{"formula": "AlN(0001) with three NH2 and one NH3 per four outermost Al atoms, one on each", "case": "C atom (in CO2; bonded to 2 O, and to N of the surface) of reacted CO2 (turned into CH2NO2 (with NH2 from the slab, on Al)), adsorption density 1.00 nm⁻²", "xc": "r2SCAN ΔSCF on r2SCAN+rVV10 geometries", "remark": "its lab check passed, but had no case like this; the slab has an unscreened polarization field; the slab's own field lowers the top's lines by roughly 0.55 eV against the substrate's; other products may be lower; less sure, as electrons probably drifted into a level that the hole pulls down", "C 1s binding energy (referenced to the vacuum level of the adsorbate-free surface, calibrated to one measured line) [eV]": 293.46}
{"formula": "amorphous TaB2 with one added Pd atom", "case": "inserted into the largest voids, then relaxed, average over sites", "xc": "DFT (r2SCAN)", "remark": "a learned potential made the glass", "atoms-in-molecules (AIM) charge on Pd at the saddle of the easiest diffusion jump [e]": -0.55, "VB(Pd) at the TS of the lowest-Ea hop [Å³]": 15.3, "local moment on the Pd atom at the top of the lowest migration barrier [μB]": 0, "first-neighbor distance of Pd at the saddle of the hop with the lowest activation energy [Å]": 2.07}
{"formula": "reaction Cu(hfac)(vtms)* → Cu(hfac)* + vtms* on Al-terminated θ-CuAl2(001) precovered with 21.9 Cu per nm²", "case": "1.83 nm² cell, hfac: hexafluoroacetylacetonate, vtms: vinyltrimethylsilane, SiC5H12", "xc": "r2SCAN+rVV10//rev-vdW-DF2", "remark": "the same calculation in rev-vdW-DF2 missed its lab check on clean surfaces' barriers; the surface itself rearranges; the layer rearranges into a lower form than its reference; it may split as it lands; counts from the reactant's rearranged layer; the layer is metastable", "intrinsic activation energy of the surface step, from the adsorbed reactant [eV]": 0.18}
{"formula": "a-InZnO (In:Zn = 1:3)", "case": "O atom (bonded to 1 In and 3 Zn; 3.55 Å from the defect) at an O vacancy (charge +2; the missing O was bonded to 1 In and 3 Zn; nearest metals Zn at 2.1 Å, Zn at 2.1 Å, In at 2.5 Å, Zn at 2.8 Å and In at 3.3 Å)", "xc": "LAK on r2SCAN geometries", "remark": "such values missed their lab check; a learned potential made the glass", "C_Q(¹⁷O) [MHz]": -1.14}